Computed values

| compound | space group | functional | result |
|---|---|---|---|
| UErTe4 | Imm2 | r2SCAN+rVV10 | crystal density 8.39 g/cm3; decomposition energy ΔE_d (compound minus competing phases) 8 meV atom⁻¹; density of states at the Fermi level 0.46 per eV per atom |
| BiCd2O6As | Cmc21 | r2SCAN+rVV10 | crystal density 7.25 g/cm3; decomposition energy ΔE_d (compound minus competing phases) -23 meV atom⁻¹; cohesion energy 3.97 eV per atom |
| Ba3SrMg2Si4O14 | Cm | DFT (r2SCAN) | crystal density 4.12 g/cm3; decomposition energy ΔE_d (compound minus competing phases) 1 meV atom⁻¹; cohesion energy 6.12 eV per atom |
| GaBaN | P4/nmm | r2SCAN+rVV10 | crystal density 5.67 g/cm3; decomposition energy ΔE_d (compound minus competing phases) 106 meV atom⁻¹; cohesion energy 3.99 eV per atom; density of states at the Fermi level 0.32 per eV per atom |
| ZnLa2Ge3 | Imm2 | DFT (r2SCAN) | crystal density 6.65 g/cm3; decomposition energy ΔE_d (compound minus competing phases) -6 meV atom⁻¹; cohesion energy 4.30 eV per atom; density of states at the Fermi level 0.25 per eV per atom |
| Ba3Ge5 | Cmcm | DFT (r2SCAN) | crystal density 5.51 g/cm3; decomposition energy ΔE_d (compound minus competing phases) 13 meV atom⁻¹; cohesion energy 3.83 eV per atom; density of states at the Fermi level 0.44 per eV per atom |
| pyroxene-type GaBiO3 | - | r2SCAN+rVV10 | crystal density 7.91 g/cm3; decomposition energy ΔE_d (compound minus competing phases) 16 meV atom⁻¹; cohesion energy 4.53 eV per atom |
| ScAuAl | P-62c | r2SCAN+rVV10 | crystal density 8.17 g/cm3; decomposition energy ΔE_d (compound minus competing phases) -92 meV atom⁻¹; cohesion energy 4.72 eV per atom; density of states at the Fermi level 0.40 per eV per atom |